{"formula": "pristine RuAl(110)", "case": "surface Ru atom (bonded to 6 Al and 4 Ru, and to Al of the adsorbate; level with the adsorbate-free surface's top heavy atom) beside intact adsorbed AlMe2(OiPr), adsorption density 1.00 nm⁻²", "xc": "r2SCAN+rVV10", "remark": "at best metastable, as a reacted form is lower", "min. Ru-Al bond distance [angstrom]": 2.55, "longest Ru–Al bond [angstrom]": 2.66, "lower end of the Ru–Ru bond-length range [angstrom]": 2.85, "largest bond length d(Ru–Ru) [angstrom]": 3.11, "length of the Ru-Al bond to the adsorbed species [angstrom]": 2.61}